Simulation summary

## Ta2NbHfO8 [Pmmm]
PBEsol results
remark: doubtful: the cell and its end members may not have kept one structure
enthalpy of mixing ΔH_mix from the Pmmm end members Nb3HfO8 and Ta3HfO8: -9.584 meV atom⁻¹